Simulation summary

formula	space group	case	theory	remark	IP [eV]
rhombohedral SrUO4	-	(11-20) slab, 3.9 Å film	PBEsol	-	5.0
TeSe2	R-3m	ultrathin sheet, 5 layers	r2SCAN+D3(BJ)	-	5.6
CdHgSSe	P3m1	(11-20) slab, 4.2 Å film	PBEsol	-	5.8
LaAgO	P4/nmm	(100) slab, 8.0 Å film	MS0	-	2.6
Sn4GeS5Se5	Cm	ultrathin sheet, 1 layer	vdW-DF3-opt1	doubtful	6.4
Li6NCl3	P-3m1	(11-20) slab, 7.2 Å film	TASK	-	3.2
monoclinic AlNbO4	C2/m	(001) surface, 6.2 Å film	HSE06@PBE	-	8.1
Mo4S5Se2Te	-	neutral Mo vacancy (next to 5 S and 1 Te) in a sheet, 36-atom cell	HISS	doubtful	5.7
Pb2SnS3	Pmmn	(001) slab, 11.8 Å film	PBEsol	-	4.3
CaMgP2Se6	-	neutral Mg-on-Se antisite defect (MgSe) in a sheet, 30-atom cell	HSE06	doubtful	6.0
LuVO3 perovskite	-	(001) slab, 5.1 Å film	r2SCAN	-	3.9
AgZnAsO4	I-4	(100) slab, 12.4 Å film	r2SCAN	-	6.9
ordered Sc0.8Ga0.2N	Immm	(010) slab, 8.9 Å film	r2SCAN	-	4.0
K2CaBr4	C2/m	(100) slab, 18.3 Å film	r2SCAN	-	6.2
CaHOF	Pmn21	(100) slab, 10.6 Å film	PBEsol	-	5.8
InAl4As3Sb2	C2	(100) slab, 14.1 Å film	PBEsol	-	5.0
ScVO3	R-3	(11-20) slab, 5.1 Å film	HSE06	doubtful	4.7
Re2SSeTe2	P-1	ultrathin sheet, 3 layers	rVV10	-	5.0
Rb2Ni3S4	Fmmm	(110) slab, 7.5 Å film	HISS	-	4.0
Ba4SiCl4	C2/m	(010) slab, 9.3 Å film	HSE06	-	2.5
HfS2	-	Se substituting for S in a sheet, 1 in 24	LDA	-	6.5
SrCaMgAsSb	Cmc21	(100) slab, 9.0 Å film	PBEsol	-	3.7
Ga3AlP2Sb2	P3m1	(11-20) slab, 4.1 Å film	PBEsol	-	5.4
SrAgBi	F-43m	(110) surface, 10.0 Å film	HSE06	-	3.9